{"compound": "Hf3Co2Au3(10-10) surface", "space_group": "#189", "system": "18.0 Å film", "method": "DFT (r2SCAN)", "average nearest-neighbor distance ⟨dNN⟩ [Å]": 2.633, "film thickness measured between the outermost atomic centers [Å]": 16.46, "shortest nearest-neighbor distance [Å]": 2.495}
{"compound": "Ta2Mo2CN(10-10) surface", "space_group": "#164", "system": "13.4 Å film", "method": "DFT (r2SCAN)", "average nearest-neighbor distance ⟨dNN⟩ [Å]": 2.105, "film thickness measured between the outermost atomic centers [Å]": 12.03, "shortest nearest-neighbor distance [Å]": 1.960}
{"compound": "Ti2ZnO", "space_group": "Cmcm", "system": "(001) surface, 4.1 Å film", "method": "DFT (r2SCAN)", "average nearest-neighbor distance ⟨dNN⟩ [Å]": 2.204, "film thickness measured between the outermost atomic centers [Å]": 2.561, "shortest nearest-neighbor distance [Å]": 2.083}
{"compound": "Ga2S5", "space_group": "#87", "method": "hybrid DFT (HSE06)", "remark": "doubtful: two programs disagree under PBEsol", "average nearest-neighbor distance ⟨dNN⟩ [Å]": 2.312}
{"compound": "PtVMoSe6", "space_group": "#8", "system": "isolated sheet, 1 layer", "method": "r2SCAN+rVV10", "average nearest-neighbor distance ⟨dNN⟩ [Å]": 2.482, "thickness t measured between outermost atomic centres [Å]": 3.599, "lattice constant a [Å]": 3.340, "cell parameter along the b axis [Å]": 18.26}
{"compound": "ordered W0.6Mo0.4(0001) surface", "space_group": "#166", "system": "13.6 Å film", "method": "DFT (r2SCAN)", "average nearest-neighbor distance ⟨dNN⟩ [Å]": 2.627, "film thickness measured between the outermost atomic centers [Å]": 12.17, "shortest nearest-neighbor distance [Å]": 2.461}
{"compound": "RuRh2Co(110) surface", "space_group": "#123", "system": "7.5 Å film", "method": "DFT-PBEsol", "average nearest-neighbor distance ⟨dNN⟩ [Å]": 2.490, "film thickness measured between the outermost atomic centers [Å]": 5.527, "shortest nearest-neighbor distance [Å]": 2.477}
{"compound": "PbSnS2(010) surface", "space_group": "#12", "system": "6.2 Å film", "method": "DFT (r2SCAN)", "average nearest-neighbor distance ⟨dNN⟩ [Å]": 2.584, "film thickness measured between the outermost atomic centers [Å]": 4.909, "shortest nearest-neighbor distance [Å]": 2.478}
{"compound": "ordered Mg0.25Cd0.75Te(010) surface", "space_group": "#8", "system": "6.9 Å film", "method": "hybrid DFT (HSE06)", "average nearest-neighbor distance ⟨dNN⟩ [Å]": 2.771, "film thickness measured between the outermost atomic centers [Å]": 4.978, "shortest nearest-neighbor distance [Å]": 2.729}
{"compound": "PdCuAl2(110) surface", "space_group": "#225", "system": "10.6 Å film", "method": "DFT (r2SCAN)", "average nearest-neighbor distance ⟨dNN⟩ [Å]": 2.558, "film thickness measured between the outermost atomic centers [Å]": 8.604, "shortest nearest-neighbor distance [Å]": 2.521}
{"compound": "BaRu2O6(11-20) surface", "space_group": "#162", "system": "7.9 Å film", "method": "DFT (r2SCAN)", "average nearest-neighbor distance ⟨dNN⟩ [Å]": 1.927, "film thickness measured between the outermost atomic centers [Å]": 7.564, "shortest nearest-neighbor distance [Å]": 1.708}
{"compound": "NbCuTe2", "space_group": "P21/m", "system": "(001) surface, 13.8 Å film", "method": "DFT (r2SCAN)", "average nearest-neighbor distance ⟨dNN⟩ [Å]": 2.585, "film thickness measured between the outermost atomic centers [Å]": 12.01, "shortest nearest-neighbor distance [Å]": 2.498}
{"compound": "Rb2RhF6(11-20) surface", "space_group": "#164", "system": "5.9 Å film", "method": "DFT (r2SCAN)", "average nearest-neighbor distance ⟨dNN⟩ [Å]": 2.100, "film thickness measured between the outermost atomic centers [Å]": 5.185, "shortest nearest-neighbor distance [Å]": 1.869}
{"compound": "TiSi2-type titanium digermanide(110) surface", "system": "8.6 Å film", "method": "DFT (r2SCAN)", "average nearest-neighbor distance ⟨dNN⟩ [Å]": 2.554, "film thickness measured between the outermost atomic centers [Å]": 7.729, "shortest nearest-neighbor distance [Å]": 2.546}
{"compound": "Hf4PtS10", "space_group": "#12", "system": "isolated sheet, 1 layer", "method": "r2SCAN+D3(BJ)", "average nearest-neighbor distance ⟨dNN⟩ [Å]": 2.499, "thickness t measured between outermost atomic centres [Å]": 3.061, "lattice constant a [Å]": 3.620, "cell parameter along the b axis [Å]": 30.69}
{"compound": "Y3Cu2Zn4", "system": "(001)-oriented film, about 8 Å thick (on the ordered crystal's own axes), with La for the outermost Y", "method": "DFT-PBEsol", "average nearest-neighbor distance ⟨dNN⟩ [Å]": 2.651, "thickness t measured between outermost atomic centres [Å]": 5.570, "distance from a substituted site to the nearest host atom in the film [Å]": 2.997}
{"compound": "ordered Hf0.2Ti0.8C(110) surface", "space_group": "#12", "system": "8.8 Å film", "method": "DFT (r2SCAN)", "average nearest-neighbor distance ⟨dNN⟩ [Å]": 2.048, "film thickness measured between the outermost atomic centers [Å]": 7.985, "shortest nearest-neighbor distance [Å]": 1.882}
{"compound": "Ti2PtAl3", "space_group": "Cmmm", "system": "(100) surface, 9.5 Å film", "method": "DFT (r2SCAN)", "average nearest-neighbor distance ⟨dNN⟩ [Å]": 2.687, "film thickness measured between the outermost atomic centers [Å]": 7.699, "shortest nearest-neighbor distance [Å]": 2.546}
{"compound": "ZrZn2Sb(100) surface", "space_group": "#119", "system": "7.9 Å film", "method": "DFT (r2SCAN)", "average nearest-neighbor distance ⟨dNN⟩ [Å]": 2.827, "film thickness measured between the outermost atomic centers [Å]": 6.288, "shortest nearest-neighbor distance [Å]": 2.803}
{"compound": "Ca8Mg2Rh", "system": "(001) film, about 13 Å thick (on the ordered crystal's own axes), with Sr for the outermost Ca", "method": "DFT-PBEsol", "average nearest-neighbor distance ⟨dNN⟩ [Å]": 3.083, "thickness t measured between outermost atomic centres [Å]": 12.38, "distance from a substituted site to the nearest host atom in the film [Å]": 2.918}
{"compound": "Y5PtSe4(100) surface", "space_group": "#139", "system": "6.0 Å film", "method": "DFT (r2SCAN)", "average nearest-neighbor distance ⟨dNN⟩ [Å]": 2.809, "film thickness measured between the outermost atomic centers [Å]": 4.190, "shortest nearest-neighbor distance [Å]": 2.685}
{"compound": "Sc2IrAg(110) surface", "space_group": "#225", "system": "9.3 Å film", "method": "DFT (r2SCAN)", "average nearest-neighbor distance ⟨dNN⟩ [Å]": 2.756, "film thickness measured between the outermost atomic centers [Å]": 7.051, "shortest nearest-neighbor distance [Å]": 2.616}
{"compound": "CdZnS2", "space_group": "I-42d", "system": "(110) surface, 7.9 Å film", "method": "hybrid DFT (HSE06)", "average nearest-neighbor distance ⟨dNN⟩ [Å]": 2.345, "film thickness measured between the outermost atomic centers [Å]": 6.507, "shortest nearest-neighbor distance [Å]": 2.264}
{"compound": "Sc4Au3In(11-20) surface", "space_group": "#166", "system": "4.8 Å film", "method": "DFT (r2SCAN)", "average nearest-neighbor distance ⟨dNN⟩ [Å]": 2.755, "film thickness measured between the outermost atomic centers [Å]": 3.297, "shortest nearest-neighbor distance [Å]": 2.703}